Within optB88-vdW//rev-vdW-DF2, CH₃C(O)CC(CH₃)O(ads) → CH₃C(O)CC(CH₂)O(ads) + H(ads) on the Ir(211) surface (remark: the same calculation in rev-vdW-DF2 missed its lab check; the barrier may be too low, as DFT didn't follow the whole path) is found to have a reaction barrier measured from the adsorbed reactant of 0.89 eV. Within PBEsol on HSE06 geometries, the N–vacancy complex (NO–VLa) in hexagonal lanthanum oxide (charge +1, spin 1/2, on the O site with 4 La at a mean 2.39 Å, about C1 symmetry, nucleus: La with 7 O at 2.35 to 2.61 Å and 1 N at 2.96 Å, 2.96 Å from the atom with the most spin) is found to have an integrated spin magnetization in the atom's Voronoi volume of 0.010 electrons. A Ga atom (bonded to 4 O; 3.94 Å from the defect) at interstitial H (charge -1; as a hydroxyl; nearest metals Zn at 2.4 Å, Zn at 2.4 Å, Ga at 2.7 Å, In at 3.0 Å and Zn at 3.4 Å) in amorphous InGaZnO4 of low density (5.24 g/cm³) was studied in r²SCAN (remark: such values missed their lab check; a learned potential made the glass; metals trap two of the electrons, and in HSE06 such forms are almost never as stable as charge +1; includes a lasting rearrangement of the glass; the sign means little, as η is near 1), where its NQCC C_Q for Ga-71 equals -19.4 MHz and its asymmetry ηQ of the quadrupole coupling tensor equals 0.92. the bcc Mo(110) / Sc-terminated CrB-type ScSi(010) junction (bottom-up, matched 12:6 in-plane cells, ≤ 1.7% lattice strain, aligned close-packed directions) was studied in RPBE (remark: the same calculation in r2SCAN missed its lab check; an idealized interface), where its Wad (ScSi on Mo) equals 2.15 J m-2.